According to vdW-DF-cx, monoclinic Co2Ge2NiSiTi3 (Pm) (remark: doubtful: it includes the strain energy of another functional's geometry) has an energy of mixing from Ti3Co2NiSi3 and Ti3Co2NiGe3 in the Amm2 structure of 3.496 meV/atom.